DFT results

Task: estimate the r2SCAN result for 3C-CSi (F$\bar{4}$3m, No. 216).
Answer: C–Si distance to the 4 nearest Si neighbors 1.89 Å and C–Si stretching force constant for the 4 nearest Si neighbors 10.0 eV/Å²

Q: What does PBEsol give for a substitutional C dopant in Si-I (neutral)?
A: The C–Si distance to the 4 nearest Si neighbors is 2.01 Å and the C–Si stretching force constant for the 4 nearest Si neighbors is 5.4 eV/Å².